Relaxed structures from a DFT study of the aqueous cleavage of the Si-C bond of Si(OH)2F-CH3 (a cluster model of a low-k organosilicate) by two HF; 3 further explicit waters, its parts already together

They can include metastable forms and fragments. Learned potentials proposed many of the starting structures.

The reactants' complex (1 C, 3 F, 13 H, 5 O and 1 Si atoms, singlet), relaxed in B3LYP-D4 in a continuum of water:
23
pbc="F F F"
O -1.561 -1.676 0.753
Si -1.496 -0.127 1.261
O -0.893 0.872 0.11
F -3.062 0.242 1.476
C -0.597 0.17 2.833
F 2.944 0.702 -1.102
F 0.685 -2.671 -0.28
O 1.536 2.021 0.333
O 1.26 -1.191 -2.051
O -1.062 0.199 -2.492
H -0.741 -2.091 0.395
H -1.022 0.661 -0.853
H -1.042 -0.413 3.654
H 0.459 -0.128 2.727
H -0.628 1.238 3.103
H 2.359 1.269 -0.469
H 0.954 -2.013 -1.064
H 0.624 1.627 0.29
H 1.811 1.949 1.262
H 1.907 -0.521 -1.729
H 0.444 -0.684 -2.286
H -1.82 -0.357 -2.734
H -1.056 0.924 -3.138

The products' complex (1 C, 3 F, 13 H, 5 O and 1 Si atoms, singlet), relaxed in B3LYP-D4 in a continuum of water:
23
pbc="F F F"
O -1.189 -1.675 0.362
Si 0.302 -2.151 0.707
O 0.895 -1.834 2.157
F 0.322 -3.739 0.527
C -0.791 0.037 -2.769
F 0.831 0.491 3.141
F 1.323 -1.623 -0.428
O -1.962 0.885 0.411
O 2.183 1.156 -0.563
O 0.405 1.837 1.259
H -1.482 -0.725 0.39
H 0.87 -0.913 2.572
H -0.626 -1.05 -2.749
H -1.85 0.249 -2.565
H -0.522 0.433 -3.76
H -0.167 0.513 -2
H 2.098 0.189 -0.64
H -2.266 1.183 -0.463
H -2.692 1.079 1.022
H 3.092 1.305 -0.26
H 1.091 1.602 0.558
H 0.618 1.197 2.189
H -0.48 1.551 0.903

The products' complex (1 C, 3 F, 13 H, 5 O and 1 Si atoms, singlet), relaxed in B3LYP-D4 in a continuum of water:
23
pbc="F F F"
O 2.342 0.553 1.422
Si 1.896 -0.134 -0.007
O 0.349 0.828 0.133
F 0.949 -1.461 -0.134
C -2.048 -1.413 1.654
F 2.212 0.594 -1.429
F 3.275 -1.08 -0.127
O -1.456 0.528 -1.684
O -1.163 -2.17 -1.942
O 0.496 3.373 0.697
H 3.216 0.287 1.746
H 0.43 1.81 0.358
H -2.311 -0.874 0.733
H -1.55 -2.358 1.394
H -2.96 -1.625 2.232
H -0.357 0.726 -0.599
H -1.367 -0.794 2.256
H -1.22 0.985 -2.507
H -0.847 -2.49 -2.801
H -1.417 -0.439 -1.897
H -0.377 -2.177 -1.368
H 0.681 3.519 1.639
H 1.227 3.811 0.232

An intermediate (1 C, 3 F, 13 H, 5 O and 1 Si atoms, singlet), relaxed in B3LYP-D4 in a continuum of water:
23
pbc="F F F"
O -1.441 -0.79 0.11
Si -0.31 -0.912 -1.164
O 0.312 0.528 -1.813
F -1.625 -0.849 -2.302
C 0.304 -2.581 -1.732
F 0.946 -0.801 0.046
F -0.611 2.988 1.244
O 1.231 -0.235 2.646
O 1.114 2.506 -0.293
O -1.116 0.653 2.168
H -2.362 -0.783 -0.195
H -0.205 0.866 -2.56
H -0.303 -3.014 -2.54
H 1.345 -2.495 -2.086
H 0.315 -3.286 -0.885
H 1.28 -1.022 3.21
H 1.3 3.264 -0.87
H -1.293 0.07 1.328
H 1.286 -0.565 1.72
H 0.825 1.749 -0.896
H 0.182 2.79 0.519
H -0.972 1.595 1.84
H -0.201 0.326 2.505

An intermediate (1 C, 3 F, 13 H, 5 O and 1 Si atoms, singlet), relaxed in B3LYP-D4 in a continuum of water:
23
pbc="F F F"
O -1.109 -0.628 -0.192
Si -1.565 1.126 0.537
O 0.032 1.235 1.027
F -2.546 0.245 1.513
C -2.129 1.629 -1.158
F -2.009 2.556 1.333
F -0.253 -2.473 1.538
O 2.279 0.065 0.074
O 0.76 -0.718 -2.058
O 2.126 -2.267 1.355
H -0.438 -0.657 -0.942
H 0.229 2.035 1.54
H -1.437 1.278 -1.938
H -2.237 2.72 -1.241
H -3.112 1.171 -1.364
H 2.287 -1.407 0.869
H -0.833 -1.316 0.462
H 1.479 -0.384 -1.474
H 0.784 -2.411 1.462
H 3.046 0.652 0.158
H 0.646 -0.041 -2.743
H 2.496 -2.967 0.792
H 1.504 0.557 0.451

An intermediate (1 C, 3 F, 13 H, 5 O and 1 Si atoms, singlet), relaxed in B3LYP-D4 in a continuum of water:
23
pbc="F F F"
O 0.523 1.46 -0.858
Si 0.525 1.336 1.14
O 0.635 -0.589 0.921
F 2.203 1.238 0.918
C -1.366 1.231 1.134
F 0.701 1.168 2.81
F 0.623 3.025 1.16
O -0.801 -0.38 -2.186
O -1.517 -1.948 -0.02
O 2.584 -1.545 -0.627
H 1.419 1.464 -1.231
H 1.379 -0.933 0.347
H -1.718 0.359 1.707
H -1.805 1.166 0.127
H -1.782 2.128 1.619
H -0.184 -1.077 0.647
H 0.001 0.767 -1.373
H -1.158 -0.983 -1.493
H -1.579 -0.02 -2.64
H -1.442 -2.914 -0.072
H -2.371 -1.776 0.408
H 2.276 -2.299 -1.155
H 2.854 -0.881 -1.282
